Computed values

We ran PBEsol on the band of the symmetric N-H stretch of weakly hydrogen-bonded NH2 bonded to Si (one mode per cell) at the reacting site after the step N-H* + RuCp2 → N-Ru(C5H5)* + CpH on β-Si3N4(0001) with 6.0 NH2 and 6.0 NH per nm² (1.5 nm² cell) (remark: not checked against measurements; the product may have lower forms; rough, from few k-points) and found that its in-plane infrared intensity Ix + Iy per cell is 25 km/mol.
When the band of the scissor of CH2 bonded to C and Zn (one mode per cell) at the reacting site after the step O-H* + ZnEt2 → O-ZnEt* + C2H6 on amorphous InGaZnO4 with 6.9 OH per nm² (1.2 nm² cell) is calculated with rev-vdW-DF2 (remark: not checked against measurements; one small patch, and a learned potential made the glass; the product may have lower forms), the IR intensity per cell from the dynamic dipole normal to the surface is 0.4 km/mol.
We ran rev-vdW-DF2 on the band of the Mo-O stretch of O bonded to C and three Mo (the higher in wavenumber of 2 such; one mode per cell) at the reacting site before the step OMe* + H* → MeOH (earlier: MeOH dissociates at a bond to H) on clean Mo(110) (slab model with a cell area of 1.1 nm²) (remark: not checked against measurements) and found that its IR intensity per cell from the dynamic dipole normal to the surface is 0.0 km/mol.
When the band of the rock of CH3 bonded to Al and Rh (the lower in wavenumber of 2 such; one mode per cell) at the reacting site after the step AlMe3 → AlMe2* + Me* on clean Rh(111) (slab model with a cell area of 1.0 nm²) is calculated with rev-vdW-DF2 (remark: not checked against measurements; the product may have lower forms), the IR intensity per cell from the dynamic dipole normal to the surface is 1.6 km/mol.